First-principles data

With r2SCAN, we obtain for monoclinic Gd2W4O15 (P21/c) (remark: the magnetic order is undecided) a largest atomic moment of 6.87 μB, a magnetisation of 0.00 T and a lead of parallel spins over the best other order of 0.0 meV per magnetic atom.
With r2SCAN, we obtain for tetragonal Cd2AsI (I-42d) a calculated least direct gap of 1.12 eV.